First-principles data

When InAlPAs (P3m1, no. 156) is calculated with LDA+SOC, the calculated smallest direct gap is 0.582 eV. When FeAu₇ (Fm3̄m, no. 225) is calculated with MACE-MPA-0 (machine-learned potential) (remark: not the ground state), the ΔEf is 0.12 eV atom⁻¹. We ran BEEF-vdW on V₃CN₂ (Immm, no. 71) and found that its density of states N(E) averaged over approximately EF ± 0.2 eV is 0.766 states/eV per atom. When YTiCu2 (P4/mmm) (on the lattice of YTiRu2) is calculated with r²SCAN, the net magnetization is 0.17 μ_B/atom. We ran HSE06 on AgZn2InSe4 (I-42m) and found that its electron band mass is 0.12 m_e. We ran r²SCAN on Tl₂GeS (I4̄2d, no. 122) (remark: without LO-TO splitting) and found that its highest Γ-point phonon frequency is 210 cm^-1. We ran GGA-PBEsol on HfTi₂FeOs₂Al₆ (Imm2, no. 44) (remark: doubtful) and found that its harmonic mean of the directional hole effective masses is 0.647 m_e. We ran PET-MAD-S 1.6 (machine-learned potential) on MgCd3SeTe3 (Pmm2) (+2% uniaxial strain along [010]) and found that its total energy per atom referenced to zero strain is 1.436 meV atom⁻¹ and its uniaxial stress (+ tensile, − compressive) is 0.708 GPa.